First-principles data

[r2SCAN+rVV10, from the Fermi surface] MgCd (Pmma): ⟨ħω_p⟩ = 6.70 eV